TiMoAs₂ (No. 26), +1% uniaxial strain parallel to [001]
functional: DFT (PBEsol)
theoretical band gap: 0.00 eV

ordered Ge₂.₅Si₁.₅C₃ (No. 8), biaxial ε∥ = -2%, (001) plane
functional: DFT (PBEsol)
volume: 12.5 Å³/atom